| formula | system | method | remark | result |
|---|---|---|---|---|
| Si₀.₅Ge₀.₅(100)-(2×1) with one H per dimer atom | etch step (*Si)GeF3 + HF(g) → *SiH + GeF4(g) (HF breaking the last Ge-Si back bond; once the site has reacted with 2 HF), Ge site with initial d(Ge–F) = 1.72, 1.74, 1.74 Å and d(Ge–Si) = 2.39 Å, 1.22 nm² supercell | ωB97M-V//r²SCAN+rVV10 with a CCSD(T) cluster correction | not checked against measurements; one random arrangement of the alloy | energy of adsorption before the reaction step (negative if bound) -0.35 eV; ΔEr from isolated reactants to desorbed products 0.19 eV; reaction energy from the separated reactants to the adsorbed products, before desorption -0.14 eV; energy change on desorption of the gaseous product 0.33 eV |
| amorphous SiO₂ (4.1 F nm⁻²) | etch step (*O)2SiF2 + Cl(g) → (*O)SiClF2 + *O• (Cl• breaking the Si-O back bond, from the Si side; once the site has reacted with 1 HF), initial bond lengths at one Si site: Si–F 1.56 and 1.57 Å, Si–O 1.60 and 1.60 Å, cell area 1.45 nm² | ωB97M-V//r²SCAN+rVV10 | not checked against measurements; one patch of a glass that a learned potential made; one site of one small amorphous model; the surface is metastable, as it has a lower form; without the halogen atom's spin-orbit coupling | energy of adsorption before the reaction step (negative if bound) -0.18 eV; product energy with respect to the separated reactants 1.14 eV; reaction energy from the separated reactants to the product, at the best site found 1.01 eV |
| Cl-terminated Si(100)-(2×1) (one Cl per dimer atom) | etch step (*Si)2(*SiCl)Si• + NF3(g) → (*Si)2(*SiCl)SiF + NF2(g) (the dangling bond taking F from NF3), 1.18 nm² slab model | RPBE//r²SCAN+rVV10 | not checked against measurements | energy change on adsorption of the intact reactant (negative if bound) 0.09 eV; relative energy of the separated products (separated reactants = 0) -2.94 eV; reaction energy from separated reactants to adsorbed products -2.89 eV; E_des of the gaseous product -0.05 eV |
| β-Si₃N₄(0001) surface with 6.0 NH₂/nm² and 6.0 NH/nm² | reaction N-SiH2(NEt2)* + H → N-SiH2(NEtCHMe)* + H2 (hydrogen abstraction by a radical; following N-H* + SiH2(NEt2)2 → N-SiH2(NEt2)* + HNEt2; the grafted Si is bonded to one NH of the surface), lateral cell area of 1.50 nm² | rev-vdW-DF2//r²SCAN+rVV10 | not checked against measurements | energy of adsorption before reaction, with negative values for bound states -0.16 eV; reaction energy after desorption of the gaseous product, relative to the separated reactants -0.75 eV; reaction energy from separated reactants to adsorbed products, before desorption -0.79 eV; ΔE_des of the gaseous product 0.05 eV |